Sr6Ca2MnFe7O24 in Cmm2 / r²SCAN+U / Fermi-level DOS projected onto Sr 4d orbitals (per eV per Sr atom) 0.002 / Fermi-level DOS projected onto Ca 3d orbitals (per eV per Ca atom) 0.002 / Fermi-level DOS projected onto Mn 3d orbitals (per eV per Mn atom) 0.056 / Fermi-level DOS projected onto Fe 3d orbitals (per eV per Fe atom) 0.10 / Fermi-level DOS projected onto O 2p orbitals (per eV per O atom) 0.14
HfTl2I4Cl2 in C2/m / r²SCAN with spin–orbit coupling / valence-band spin splitting 0.00 meV / coefficient α of the SOC-induced valence-band spin splitting 0.00 eV Å / spin-orbit-induced spin splitting in the conduction band 0.00 meV / k-linear conduction-band spin-splitting coefficient 0.00 eV Å
Na5H7Se4O18 in P-1 / DFT (r2SCAN) / average QTAIM charge of Na 0.91 e / average QTAIM charge of H 0.64 e / average QTAIM charge of Se 2.96 e / average QTAIM charge of O -1.16 e
chromium vanadate (CrVO4) in P21 / r²SCAN+U / Curie temp. 46 K / MFA critical temperature Tc 67 K / Curie–Weiss temperature 67 K / total magnon bandwidth W_mag 20 meV / magnon stiffness constant D 27 meV Å² / exchange stiffness constant Aex 0.55 pJ/m
Ga8As7N in F-43m / DFT (r2SCAN) / R at λ = 450 nm 37 % / R at λ = 550 nm 32 % / R at λ = 633 nm 31 % / R at λ = 650 nm 31 %
PtNb3C in Cmcm / DFT (r2SCAN) / C44 66.1 GPa / C55 91.5 GPa / C66 103 GPa
NpHgCl5 in P-1 / r²SCAN+rVV10 shifted to the HSE06 gap / energy at which direct absorption first reaches 1 per micrometre 2.96 eV / computed absorption edge offset above Eg 0.26 eV / energy at which direct absorption first reaches 10 per micrometre 4.17 eV / linear absorption coefficient (direct transitions, 589 nm) 0.00 per μm / ideal solar cell efficiency η (thickness L = 0.5 μm, direct absorption) 5.2 %
PuFr2O3 in Cmc21 / hybrid DFT (HSE06) / computed direct band gap 3.16 eV
BiTi3N in Cmcm / DFT (r2SCAN) / C44 59.6 GPa / C55 67.3 GPa / C66 64.2 GPa
MgPdCu4 in F-43m / DFT (r2SCAN) / Pd 4d orbital occupancy per atom 9.6 / occupied Pd 4d band centre relative to EF -2.70 eV / Cu 3d orbital occupancy per atom 9.8 / occupied Cu 3d band centre relative to EF -3.02 eV
Mo6LaSe4S4 in P1 / DFT (r2SCAN) / DOS at EF 0.52 per eV per atom
BaSc2F8 in C2 / DFT (r2SCAN) / pressure coefficient of the band gap dE_g/dP 10.1 meV/GPa / computed slope of Eg versus the natural logarithm of volume -0.48 eV / computed V(∂Eg^dir/∂V) -0.46 eV / bulk modulus −V(∂P/∂V) 47.3 GPa
NpPdKTe3 in P21/m / r²SCAN+rVV10 / DOS at EF 0.34 per eV per atom
Cu6BaAs4 in I4/mmm / DFT (r2SCAN) / average QTAIM charge of Ba 1.34 e / average QTAIM charge of Cu 0.24 e / average QTAIM charge of As -0.70 e
NiMn2Se3 in P21/m / r²SCAN+rVV10 / DOS at EF 0.37 per eV per atom
InYI4 in C2/m / r²SCAN+rVV10 shifted to the HSE06 gap / static refractive index n(0) 2.23 / high-frequency relative permittivity 4.98 / n(589 nm) 2.41 / long-wavelength birefringence 0.206 / birefringence at 589 nm 0.324 / energy at which direct absorption first reaches 1 per micrometre 2.68 eV
PmNd2Li3Se6 in C2/m / DFT (r2SCAN) / average QTAIM charge of Li 0.91 e / average QTAIM charge of Nd 1.87 e / average QTAIM charge of Pm 1.87 e / average QTAIM charge of Se -1.39 e
lead titanate (PbTiO3) in P2/c / r²SCAN shifted to the HSE06 gap / static refractive index n(0) 2.07 / high-frequency relative permittivity 4.30 / n(589 nm) 2.14 / long-wavelength birefringence 0.147 / birefringence at 589 nm 0.162 / Abbe no. 24; vs expt.: PbTiO3 (P4mm): electronic permittivity = 6.25; PbTiO3 (tetragonal, P4mm): refractive index = 2.75 (at 589 nm)
Nb2Pd3S8 in Pbam / hybrid DFT (HSE06) / computed Eg 1.24 eV
TiPt3Al2 in P-3m1 / DFT (r2SCAN) / real part of the dielectric constant at a wavelength of 633 nm -4.5 / dielectric loss factor ε″ at 633 nm wavelength 17
TaU2Na3N6 in C2/m / DFT (r2SCAN) / principal component of the electric field gradient at the tantalum site 18.0 ×10²¹ V/m² / ηQ(Ta) 0.00 / Ta quadrupolar coupling magnitude 1378 MHz / highest NQR transition frequency for Ta 295 MHz
BaRhZnIn2 in P4/mmm / DFT (r2SCAN) (remark: metallic, and in good metals electrons carry most of the heat) / ratio of bulk to shear moduli (K/G) 2.05 / vl 3.94 km/s / vt 2.14 km/s / average sound speed v_avg 2.39 km/s / θD 239 K / lower limit of lattice thermal conductivity 0.52 W/mK
Np2UK2Te6 in C2/m / r²SCAN+rVV10 / U-site μ_spin magnitude (incl. SOC) 2.18 μ_B / Np-site μ_spin magnitude (incl. SOC) 3.63 μ_B / net spin moment μS from a spin-orbit calculation 9.67 μB per formula unit
Pt3Rh3Fe2 in Pmmm / DFT (r2SCAN) / Fe 3d orbital occupancy per atom 6.4 / occupied Fe 3d band centre relative to EF -3.87 eV / Rh 4d orbital occupancy per atom 8.3 / occupied Rh 4d band centre relative to EF -2.76 eV / Pt 5d orbital occupancy per atom 8.9 / occupied Pt 5d band centre relative to EF -3.86 eV
RhSrSi3 in I4mm / DFT (r2SCAN) / V/N 18.1 A^3/atom
Cr4MnZnS8 in F-43m / DFT (r2SCAN) / NV (300 K) 3.3e+19 cm^-3 / energy offset ΔE to the next same-spin valence band 0.00 eV / energy offset to the valence-band maximum of the other spin channel 0.36 eV
GaIn2Sc3 in P4/mmm / DFT (r2SCAN) / C11 101 GPa / C12 58.0 GPa / C13 61.3 GPa / C33 115 GPa / C44 62.8 GPa / C66 52.2 GPa
IrPt2Se6 in C2/m / r²SCAN+rVV10 (remark: metallic, and in good metals electrons carry most of the heat) / ratio of bulk to shear moduli (K/G) 3.59 / vl 2.89 km/s / vt 1.30 km/s / average sound speed v_avg 1.47 km/s / θD 157 K / lower limit of lattice thermal conductivity 0.39 W/mK
Cu3RhHf8 in P4/mmm / DFT (r2SCAN) / shortest Hf–Rh bond length 2.81 Å / shortest Hf–Cu bond length 2.84 Å
ZnAg2Sr3Ba3 in Amm2 / DFT (r2SCAN) / mean Ba Bader volume 36.3 Å³ / mean Sr Bader volume 29.9 Å³ / mean Ag Bader volume 55.5 Å³ / mean Zn Bader volume 52.6 Å³
Sr2NiTaO6 in Fm-3m / r²SCAN+U / computed full band gap of the gapped spin channel 3.29 eV
Th4UO10 in R-3m / r²SCAN+U / U 5f orbital occupancy per atom 2.7 / mean energy of the filled uranium 5f states measured from the valence band edge -1.10 eV / O 2p orbital occupancy per atom 4.7 / mean energy of the filled oxygen 2p states measured from the valence band edge -3.84 eV